Calculated properties

r2SCAN+rVV10 run on a shorted capacitor of polar (Pca21) Hf0.5Zr0.5O2 (001) between RuAl(110) electrodes, 8 cation planes thick, ordered alloy, CsCl-type RuAl strained to fit the film, abrupt single-domain model, polarization counted from cubic fluorite, with 1/2 O added for each outermost cation at its top interface, polarized away from the top interface (remark: not checked against measurements; includes any change in the interface's reconstruction) finished: relative formation energy ΔEf (stoichiometric interface as zero, O2 reservoir at 0 K, uncorrected) = -3.66 eV per O added
LDA on r2SCAN+rVV10 geometries run on a shorted capacitor of polar (Pca21) Hf0.5Zr0.5O2 (001) between Ta-ended TaN(111) electrodes, 8 cation planes thick, ordered alloy, rock-salt TaN strained to fit the film, abrupt single-domain model, polarization counted from cubic fluorite, with 1 O added for each outermost cation at its top interface, polarized toward the top interface (remark: not checked against measurements; an electrode reconstructed; an electrode reconstructed in the reference capacitor; includes any change in the interface's reconstruction) finished: relative formation energy ΔEf (stoichiometric interface as zero, O2 reservoir at 0 K, uncorrected) = -5.01 eV per O added